Calculated properties

I-modified Cu(111) (6.1 I nm⁻² added to the bare surface), recoil ejection of I from the surface, kick along the outward normal to the I atom, which has 3 I-Cu bonds to the surface and is outermost, 0.66 nm² cell at 0 K, one trajectory after a recoil of 3.1 eV by r²SCAN molecular dynamics (remark: may be off, as the trajectory didn't conserve energy well) → restoring force F acting on the recoiling I atom at 24.77 fs 1.44 eV/Å, restoring force F acting on the recoiling I atom at 53.92 fs 1.30 eV/Å, restoring force F acting on the recoiling I atom at 88.52 fs 1.03 eV/Å, restoring force F acting on the recoiling I atom at 124.4 fs 0.75 eV/Å, restoring force F acting on the recoiling I atom at 178.2 fs 0.45 eV/Å, restoring force F acting on the recoiling I atom at 237.99 fs 0.25 eV/Å